First-principles data

## Ge at the Σ7 (0001) twist grain boundary in hcp Ru, one solute atom per 1.33 nm²
DFT (PBEsol) results
remark: the same calculation in r2SCAN missed its lab check
lowest segregation energy, referenced to a substitutional site in bulk Ru (negative values favour segregation): -0.72 eV

## Au at the Ru(0001)/TiN(111) coincidence interface with Ti-terminated TiN, substituting at the Ru site of greatest compression, areal density one solute per 1.01 nm², 16:13 cell matching, rotation angle 13.9°, TiN in-plane strains of 0.3% and 0.3%
r2SCAN meta-GGA results
remark: not checked against measurements; an idealized interface, with no sites tried inside the TiN
segregation energy ΔE_seg from a bulk Ru substitutional site (negative if bound): -0.09 eV

## In at the Ru(0001)/O-terminated α-quartz SiO₂(0001) coincidence interface, 1 solute per 0.82 nm², 13:4 surface unit cell match, twist angle 13.9°, SiO₂ strain -0.9% and -0.9%
r2SCAN meta-GGA results
remark: not checked against measurements; an idealized interface, with no sites tried inside the SiO2
lowest segregation energy, referenced to a substitutional site in bulk Ru (negative values favour segregation): -1.82 eV

## Pt at the coincidence interface of Ru(0001) with β-Si3N4(0001), substituting for Ru 0.9 Å from the interface plane, one solute atom per 1.58 nm², matched at 25:3 surface cells, rotated by 30°, Si3N4 strained by 2.6% and 2.6%
r2SCAN meta-GGA results
remark: not checked against measurements; an idealized interface, with no sites tried inside the Si3N4
segregation energy ΔE_seg from a bulk Ru substitutional site (negative if bound): -0.03 eV

## Mn at the coincidence-site-lattice interface Ru(0001)/bcc Ta(110), substitution on the most open Ru site at one solute atom per 0.76 nm², 6:5 surface-cell supercell, twisted 19.5°, Ta strained by 0.2% and -1.8%
r2SCAN meta-GGA results
remark: not checked against measurements; an idealized interface, with no sites tried inside the Ta
segregation energy ΔE_seg from a bulk Ru substitutional site (negative if bound): -0.03 eV

## S at the coincidence interface of Ru(0001) with Si-terminated 3C-SiC(111), substituting for Ru 1.2 Å from the interface plane, one solute atom per 0.76 nm², matched at 4:3 surface cells, rotated by 30°, SiC strained by 1.4% and 1.4%
r2SCAN meta-GGA results
remark: not checked against measurements; an idealized interface, with no sites tried inside the SiC
segregation energy ΔE_seg from a bulk Ru substitutional site (negative if bound): -1.25 eV

## zinc segregated at the Ru(0001)∥Ta-terminated WC-type TaN(0001) coincidence interface, 1 solute per 1.01 nm², 16:13 surface unit cell match, twist angle 13.9°, TaN strain 2.2% and 2.2%
r2SCAN meta-GGA results
remark: not checked against measurements; an idealized interface, with no sites tried inside the TaN
lowest segregation energy, referenced to a substitutional site in bulk Ru (negative values favour segregation): -0.56 eV

## Sn at the coincidence-lattice interface of Ru(0001) on Ti(0001), interface of 16:13 surface cells, lattices rotated 13.9° relative to each other, Ti strain components 2.2% and 2.2%, one Ru atom per 1.01 nm² replaced by the solute at 3.2 Å from the interface
r2SCAN meta-GGA results
remark: not checked against measurements; an idealized interface, with no sites tried inside the Ti
segregation energy ΔE_seg from a bulk Ru substitutional site (negative if bound): -0.54 eV